DFT results

crystal & symmetry & system & experimental value & theory & remark & result \\
\hline
ZrW4Ti3Si8 & Pm & -0.75% uniaxial strain along [100] & - & DFT-PBE & - & total magnetic moment per atom 0.0 Bohr magnetons per atom \\
LuAl₃O₆ & R3 & (112̄0) in-plane biaxial strain of +1.5% & - & DFT-PBE & doubtful & hole effective mass (harmonic mean over directions) 2.431 m_0 \\
BNbO₄ & Cmmm & keeping the BVO₄ lattice & - & rev-vdW-DF2 & without LO-TO splitting & maximum zone-center phonon frequency (no LO-TO splitting) 1004 1/cm \\
CdTe & - & - & density 5.85 g/cm³ (300 K), a = 6.481 Å (cubic) & DFT (r2SCAN) & - & ρ 5.653 g cm⁻³; ⟨d_NN⟩ 2.840 Å; lattice constant a 6.558 Å; minimum Cd–neighbor distance d_min 2.840 Å \\
V₃Mn₂₀C₆ & Fm3̄m & - & - & DFT-PBE & - & ΔH_f -0.1 eV per atom \\
Co₂FeAl & Fm3̄m & - & - & WC & doubtful & electronic density of states near the Fermi level (within about 0.2 eV) 0.268 states/eV per atom; spin polarization near the Fermi level 64.63 % \\
Mo₄S₃Se₃Te₂ & P3m1 & +2.4% (0001) biaxial strain, out-of-plane dimension fixed & - & PBE+D3(BJ) & - & calculated electronic band gap 0.0 eV \\
KLiTaNbO6 & R3 & - & - & vdW-DF-cx & - & CBM effective mass 1.84 m_0 \\